Simulation summary

r2SCAN meta-GGA run on BaS₃ in P-42₁m finished: negative of the reaction energy for O₂ uptake = 4.79 eV per molecule, O₂ mass uptake (step 1) = 27.4 %
r²SCAN+U+rVV10 run on NaCaMnF₆ in P2₁ (remark: the magnetic order is undecided) finished: highest magnetic moment on any atom = 3.25 μ_B, magnetization = 0.00 T, FM stabilisation energy against the most favourable competing order = 0.0 meV per magnetic atom
r²SCAN+U run on LiCrV₂O₄ in C2/c (remark: the magnetic order is undecided) finished: magnetic moment per atom = 0.00 Bohr magnetons per atom
DFT (PBE) run on CsNbCl₆ in F-43m finished: enthalpy of formation = -1.57 eV/atom
r²SCAN+U run on RbTiF₅ in Imma finished: density = 3.29 g/cm³
r²SCAN+U run on Cs₂CaVF₆ in Fm-3m finished: density = 4.62 g/cm³, E_compound − E_competing phases = -10 meV/atom
r²SCANh run on NaZnP in P4/nmm finished: calculated smallest direct gap = 1.75 eV, density = 3.55 g/cm³, E_compound − E_competing phases = 16 meV/atom
HSE06 hybrid DFT run on BiIrBr in P-3m1 finished: calculated smallest direct gap = 1.79 eV
LAK run on Sr2CaMgSi2 in P4/nmm finished: magnetic moment per atom = 0.00 Bohr magnetons per atom
r²SCAN+rVV10 run on Cu2PdI4 in I4/m finished: density = 5.78 g/cm³, cohesion energy = 2.81 eV/atom
HSE06 hybrid DFT run on Li2CuAlP2 in P-4m2 finished: calculated smallest direct gap = 1.65 eV
r²SCAN+rVV10 run on TlLaMnO4 in P4/nmm finished: density = 7.74 g/cm³, cohesion energy = 5.47 eV/atom
r2SCAN meta-GGA run on LiSrAsO₄ in I-4 finished: volume per atom = 13.6 A^3/atom
r²SCAN+rVV10, harmonic run on Ba(OH)₂·H₂O in Pm finished: lowest Γ-point optical phonon frequency (r2SCAN, negative if imaginary) = 98 cm^-1, maximum Γ-point phonon frequency ω_max (r²SCAN, no non-analytic term correction) = 3804 cm^-1, lowest wavenumber of the cell-doubling phonons calculated with r2SCAN (negative if imaginary) = 34 cm^-1, largest imaginary phonon frequency (r2SCAN, given as negative, 0 if none) = 0 cm^-1, highest lattice vibrational frequency from the r2SCAN meta-GGA = 3807 cm^-1, mean vibrational frequency from the r²SCAN functional = 953 cm^-1
r2SCAN meta-GGA run on ordered Rb₀.₅K₁.₅PtC₂ in P6₃mc finished: density = 4.39 g/cm³, E_compound − E_competing phases = 33 meV/atom, cohesion energy = 4.65 eV/atom
DFT (PBE) run on Mg₄PdPt in I4/mcm finished: density = 5.60 g/cm³, E_compound − E_competing phases = 46 meV/atom, cohesion energy = 3.13 eV/atom, electronic DOS g(E_F) = 0.35 per eV per atom
HSE06+D3 run on SO3I2Cl in P-1 finished: volume per atom = 22.6 A^3/atom
r²SCAN, Reuss's bound at 300 K run on LuAlO₃ perovskite finished: r2SCAN-calculated K_Reuss at 300 K = 212.5 GPa
r²SCAN+rVV10 run on RbNiI₃ in P6₃/mmc finished: enthalpy of formation = -0.83 eV/atom
r²SCAN with spin-orbit coupling run on LuYCu₂Te₄ in P2/m finished: split-off energy Δ_0 at the VBM in r²SCAN = 0.708 eV, r2SCAN spin splitting at the valence band maximum = 0.000 meV, r2SCAN Rashba coefficient α_R at the valence band maximum = 0.00 eV Å, conduction-band-edge spin splitting calculated with r²SCAN = 0.000 meV, Rashba parameter at the conduction band minimum (r2SCAN) = 0.00 eV Å
r2SCAN meta-GGA run on RbNaTe in P4/nmm finished: optical dielectric constant calculated with r2SCAN = 3.85
r²SCAN+rVV10 run on GaAsO₃ in R-3, orbitals: As Ga O finished: calculated energy gap of a single layer in vacuum = 4.74 eV
HSE06 hybrid DFT run on ordered Na₀.₅Li₀.₅TaO₃ in P-31m finished: calculated smallest direct gap = 5.86 eV
HSE06 hybrid DFT run on yellow InI₃ finished: calculated smallest direct gap = 3.06 eV